Calculated properties

MoCrN (molybdenum chromium nitride) in P4/nmm was studied in HSE, where its lowest zone-center optical phonon frequency (negative if imaginary) equals 126.1 1/cm.
Within GGA-PBEsol, ordered HgS0.25Te0.75 in Cm (lattice parameters set to Cd4STe3 values) is found to have a lowest zone-center optical phonon frequency (negative if imaginary) of 14.97 1/cm.
Within GGA-PBEsol, V4InC2Sb in P-6m2 is found to have a lowest zone-center optical phonon frequency (negative if imaginary) of 74.91 1/cm, a basal-plane ρ_e-ph at 300 K of 41.91 μΩ-cm, a phonon-limited resistivity along the c axis at 300 K of 125.5 μΩ-cm, an EPC constant λ of 0.640 and an electron mean free path at 300 K of 2.832 nm.
Within GGA-PBEsol, B19 NbPt (under +5.4% shear between [010] and [001]) is found to have a lowest zone-center optical phonon frequency (negative if imaginary) of 88.15 1/cm.